Calculated properties

At the DFT-PBEsol level, Nb2C in P-3m1 shows a DOS near EF (about ±0.2 eV) of 0.480 states/eV per atom, a direction-averaged Drude plasma frequency of 3.191 eV, a bare in-plane plasma frequency ωp,ab of 3.165 eV, an ωp ∥ c of 3.242 eV, a ⟨ρλ⟩ (orientational average) of 19.42 10⁻¹⁶ Ω m² and a ρλ figure of merit for basal-plane transport of 19.36 10⁻¹⁶ Ω m².
According to optB86b-vdW, MnP-type PtSi has a DOS near EF (about ±0.2 eV) of 0.231 states/eV per atom.
According to DFT-PBE, CdPd in P-6m2 has a DOS near EF (about ±0.2 eV) of 0.416 states/eV per atom, a mean Fermi speed of 7.760 10⁵ m/s, a direction-averaged Drude plasma frequency of 6.447 eV, a bare in-plane plasma frequency ωp,ab of 6.158 eV, an ωp ∥ c of 6.990 eV and a ⟨ρλ⟩ (orientational average) of 10.39 10⁻¹⁶ Ω m².
According to DFT (LDA), Al2NP in R-3m has a DOS near EF (about ±0.2 eV) of 0.208 states/eV per atom, a mean Fermi speed of 8.437 10⁵ m/s, an isotropic shear modulus μ (Hill approximation) of 57.85 GPa, a Young's modulus E in the Hill approximation of 154.6 GPa, a C11 of 205.4 GPa and a C12 of 127.6 GPa.